ZnTe grown in a hydrogen ambient (10^−1 bar, 1000 °C, anion share 0.3) with As at a doping level of 10^20.2 cm⁻³ and given a post-growth anneal at 500 °C by VASP (PBEsol with hybrid band edges) → log10 of the holes per cm³ 20.04, log10 of the solubility per cm³ 19.50, supersaturation 0.332 eV
GaAs grown in a hydrogen ambient (10^−1 bar, 900 °C, anion share 0.5) with Be at a doping level of 10^19.7 cm⁻³ and given a post-growth anneal at 400 °C by HSE (33% exact exchange) defect energies in mass action → log10 of the holes per cm³ 19.70, log10 of the compensating charge per cm³ 16.35, supersaturation -0.212 eV